Compound & Symmetry & Theory & Remark & Crystal density [g cm⁻³] \\
\hline
AgGa8 & I4/mmm & r²SCAN & elastically unstable & 6.97 \\